PBE+U gives inverse spinel Co2NiO4 (Imma) a largest on-site spin moment of 2.550 μB.
HSE06+D3(BJ) predicts that Al2GaGdO6 (Cm) has a calculated band gap of 4.72 eV.
PET-OMat-S (machine-learned potential) predicts that ZnMg3S4 (Pm-3m) (same cell size and shape as Mg3ZnSe4) has a lowest zone-center optical phonon frequency (negative if imaginary) of -111.8 cm-1.
HSE06 predicts that a two-dimensional crystal of CdBr2 has a calculated band gap of 4.64 eV.